RuRhCoNi2 [Cm] by GGA-PBEsol => magnetization M 0.24 μ_B/atom
Fe4Pd5 [I4/mmm] by HSE12 => magnetization M 1.71 μ_B/atom